Computed values

Within PBEsol, B2Al5P7 [No. 160] is found to have an effective mass of electrons of 0.38 m_0.
Within PBEsol, scandium hafnium nitride (Sc5HfN5) [No. 12] (external pressure of 6 GPa) is found to have a DOS within ~0.4 eV of EF of 0.271 states/eV per atom.